Simulation summary

two H on one O site, (2H)_O, in amorphous InGaZnO4 with a low density of 4.75 g/cm³ by HSE06 hybrid DFT (remark: a learned potential made the glass; not checked against measurements) → standard deviation over sites of the lowest single-hop barrier (charge 0, H moves among the metals) 0.31 eV